{"compound": "cubic NiAl intermetallic", "space_group": "Pm-3m", "system": "self-supporting film (orientation (110), thickness 0.61 nm), thickness: 3 atomic layers, top-side adsorbate: ordered H at 8.6 atoms/nm², temperature: 300 K, transport direction: [001]", "method": "PBEsol on rescaled r2SCAN geometries", "remark": "not checked against measurements", "conductance per unit width in the ballistic limit [G₀/nm]": 7.21, "specific ballistic conductance Gb/A [×10¹⁵ S/m²]": 0.920, "ballistic G/A as a fraction of the bulk value": 0.925, "conductivity relative to bulk at the same constant relaxation time": 0.673, "fraction of the adsorbate-free film's ballistic conductance along the same lattice direction": 0.767}
{"compound": "tetragonal WSi2 (tungsten silicide)", "space_group": "I4/mmm", "system": "self-supporting film (orientation (101), thickness 0.59 nm), atomic layers: 6, termination: Si on W (both faces), unrelaxed first interlayer spacing: 0.99 Å, temperature: 300 K, current direction: [1-1-1]", "method": "DFT-r2SCAN", "remark": "not checked against measurements", "conductance per unit width in the ballistic limit [G₀/nm]": 5.72, "specific ballistic conductance Gb/A [×10¹⁵ S/m²]": 0.745, "ballistic G/A as a fraction of the bulk value": 4.89, "conductivity relative to bulk at the same constant relaxation time": 2.37}